[r2SCAN-L] Ta2MoCN2 (Ama2): enthalpy of formation = -0.77 eV per atom
[r2SCAN+rVV10] silicon(IV) oxide (SiO2) (C222_1, no. 20) (remark: doubtful: it includes the strain energy of another functional's geometry): enthalpy of formation = -3.07 eV per atom; vs measured: SiO2 (alpha quartz, P3121): formation enthalpy -910.94 kJ/mol
[MS0] Ti2GaB3 (Imm2) (remark: doubtful: it includes the strain energy of another functional's geometry): enthalpy of formation = -0.54 eV per atom
[PBEsol] intermetallic PtCu2Al (P4/mmm, no. 123): enthalpy of formation = -0.49 eV per atom
[r2SCAN+D3(BJ)-ATM] indium tin bismuth telluride In5SnBi3Te (P1, no. 1): enthalpy of formation = -0.12 eV per atom
[HSE06] intermetallic HfPtZn (P-62m, no. 189): enthalpy of formation = -0.91 eV per atom
[LDA] Zr4CN3 (Pmmm, no. 47): enthalpy of formation = -1.92 eV per atom
[PBEsol] ScTa2Ru3 (P4/mmm): enthalpy of formation = -0.49 eV per atom
[PET-OMat-S (machine-learned potential)] hafnium bismuth nitride Hf2BiN (P6_3/mmc, no. 194) (remark: doubtful: it relaxed to a cell whose proportions differ from the given one's by over 8%): enthalpy of formation = -0.82 eV per atom
[SevenNet-0 (machine-learned potential)] lanthanum manganese germanide LaMnGe (P4/nmm, no. 129): enthalpy of formation = -0.47 eV per atom
[MACE-MPA-0+D3(BJ) (machine-learned potential)] Si2Sb2TeSe5 (P1, no. 1): enthalpy of formation = -0.30 eV per atom
[r2SCAN] Cd3Mg2STe4 (R3m): enthalpy of formation = -0.80 eV per atom
[PET-OMat-S (machine-learned potential)] Al2Cu2NiRhHf2 (P-4m2, no. 115): enthalpy of formation = -0.56 eV per atom
[HSE06] intermetallic InSc2Hf (P4/mmm, no. 123): enthalpy of formation = -0.27 eV per atom
[r2SCAN+rVV10] Mg2GeS4 (I-42m, no. 121): enthalpy of formation = -1.17 eV per atom
[HSE06] VCo (P2/m): enthalpy of formation = 0.14 eV per atom
[PBEsol] Zr2GeSiO8 (C2/m, no. 12): enthalpy of formation = -2.72 eV per atom
[LDA] calcium tin fluoride CaSnF6 (P312, no. 149): enthalpy of formation = -3.17 eV per atom
[r2SCAN+D3(BJ)] Na4Cl3Br (Pm-3m, no. 221): enthalpy of formation = -2.11 eV per atom
[LAK] HgGaAlSeTe3 (P1) (remark: doubtful: it includes the strain energy of another functional's geometry): enthalpy of formation = -0.41 eV per atom
[MACE-MPA-0 (machine-learned potential)] intermetallic CaCu4Sn (F-43m, no. 216): enthalpy of formation = -0.20 eV per atom
[MACE-MPA-0 (machine-learned potential)] Ta4Ti2ZrHfGe4 (Amm2, no. 38): enthalpy of formation = -0.51 eV per atom
[SevenNet-l3i5 (machine-learned potential)] Hf8CN (Fm-3m, no. 225): enthalpy of formation = -0.53 eV per atom
[PBEsol] LaAlCO (P63mc): enthalpy of formation = -1.47 eV per atom
[PBEsol] Ta2W5 (I4/mmm): enthalpy of formation = -0.06 eV per atom
[mBEEF] NaCuGa2O4 (P-6m2): enthalpy of formation = -1.62 eV per atom
[r2SCAN+D3(BJ)] LiAlS2 (I-42d) (remark: doubtful: it includes the strain energy of another functional's geometry): enthalpy of formation = -1.54 eV per atom
[PET-MAD-S 1.6 (machine-learned potential)] Tl2YLaTe2S2 (P2/m, no. 10): enthalpy of formation = -1.48 eV per atom
[PET-OMat-S (machine-learned potential)] lithium beryllium nitride LiBeN (P2_1/c, no. 14): enthalpy of formation = -0.93 eV per atom
[WC] gold copper gallium selenide AuCuGa2Se4 (I-42m, no. 121) (remark: doubtful: it includes the strain energy of another functional's geometry): enthalpy of formation = -0.35 eV per atom
[r2SCAN] copper gold indium sulfide CuAuIn2S4 (I-4, no. 82): enthalpy of formation = -0.53 eV per atom
[HSE06] W4Rh (I4/mmm) (remark: doubtful: it includes the strain energy of another functional's geometry): enthalpy of formation = 0.23 eV per atom